DFT results

Compound	Case	Functional	Remark	Result
interstitial O near the interface of amorphous HfO2 on amorphous InGa3Zn2O8	0.7 Å into the amorphous HfO2 from interface 1, bonded to 2 O at charge +2, bonded to 2 Hf + 2 Zn at charge -2	HISS	one site in one model; not converged with the cell's size; the same calculation in HSE06 missed its lab check	E(+2/+1) − EV, with EV of amorphous InGa3Zn2O8 1.65 eV
interstitial N near the interface of amorphous Al2O3 on amorphous InGa3Zn2O8	0.7 Å into the amorphous InGa3Zn2O8 from interface 2, bonded to 1 In + 2 O at charge +3, bonded to 1 Ga + 1 O + 2 Zn at charge -1	TASK	one site in one model; the glass itself may hold the carrier; includes a wider rearrangement of the stack; not converged with the cell's size; the same calculation in HSE06 missed its lab check	E(+3/+2) − EV, with EV of amorphous InGa3Zn2O8 0.60 eV